vacuum-separated HfO<sub>2</sub> (110) slab containing 4 cation layers and constructed from the monoclinic structure (space group P21/c), pristine surface by r²SCAN+rVV10 (remark: not checked against measurements) → interlayer spacing between cation layers 1 and 2 (numbered from the surface, averaged over both faces) 1.183 Å, interlayer spacing between cation layers 2 and 3 (numbered from the surface, averaged over both faces) 2.404 Å